Ga4GeAs2Se (I-42m); SevenNet-0 (machine-learned potential); volume per atom 24.0 A^3/atom